Na4Sc3AlS8 [R-3m]
functional: r²SCAN
Sc 3d orbital occupancy per atom: 1.6
Al 3p orbital occupancy per atom: 1.7
S 3p orbital occupancy per atom: 5.0
mean energy of the filled sulfur 3p states measured from the valence band edge: -2.01 eV

rhombohedral InAg7F12 [R-3]
functional: r²SCAN
F 2p orbital occupancy per atom: 5.6
barycentre of the filled part of the F 2p band referenced to the Fermi energy: -3.88 eV

orthorhombic LaSr2F8 [Immm]
functional: r²SCAN
La 5d orbital occupancy per atom: 0.9
mean energy of the filled lanthanum 5d states measured from the valence band edge: -2.15 eV
La 4f orbital occupancy per atom: 0.2
mean energy of the filled lanthanum 4f states measured from the valence band edge: -1.28 eV
F 2p orbital occupancy per atom: 5.6
mean energy of the filled fluorine 2p states measured from the valence band edge: -1.47 eV

triclinic H6OF4 [P-1]
functional: r2SCAN+rVV10
O 2p orbital occupancy per atom: 4.9
mean energy of the filled oxygen 2p states measured from the valence band edge: -3.78 eV
H 1s orbital occupancy per atom: 0.3
mean energy of the filled hydrogen 1s states measured from the valence band edge: -5.77 eV
F 2p orbital occupancy per atom: 5.6
mean energy of the filled fluorine 2p states measured from the valence band edge: -1.45 eV

orthorhombic MnZn3S4 [Pmn2_1]
functional: r²SCAN
Zn 3d orbital occupancy per atom: 10
mean energy of the filled zinc 3d states measured from the valence band edge: -6.33 eV
Mn 3d orbital occupancy per atom: 5.3
mean energy of the filled manganese 3d states measured from the valence band edge: -2.34 eV
S 3p orbital occupancy per atom: 5.2
mean energy of the filled sulfur 3p states measured from the valence band edge: -2.69 eV

tetragonal Pd3ScSr2Sb4 [P-4m2]
functional: r²SCAN
Sc 3d orbital occupancy per atom: 1.8
barycentre of the filled part of the Sc 3d band referenced to the Fermi energy: -1.77 eV
Pd 4d orbital occupancy per atom: 9.4
barycentre of the filled part of the Pd 4d band referenced to the Fermi energy: -3.06 eV
Sb 5s orbital occupancy per atom: 1.7
barycentre of the filled part of the Sb 5s band referenced to the Fermi energy: -9.53 eV

tetragonal Zn6CuSr [P4/mmm]
functional: r²SCAN
Cu 3d orbital occupancy per atom: 9.8
barycentre of the filled part of the Cu 3d band referenced to the Fermi energy: -3.32 eV
Zn 3d orbital occupancy per atom: 10
barycentre of the filled part of the Zn 3d band referenced to the Fermi energy: -7.39 eV

Rh2ZnAl [Fm-3m]
functional: r²SCAN
Rh 4d orbital occupancy per atom: 8.6
barycentre of the filled part of the Rh 4d band referenced to the Fermi energy: -2.46 eV
Zn 3d orbital occupancy per atom: 10
barycentre of the filled part of the Zn 3d band referenced to the Fermi energy: -7.04 eV
Al 3p orbital occupancy per atom: 2.3
barycentre of the filled part of the Al 3p band referenced to the Fermi energy: -3.88 eV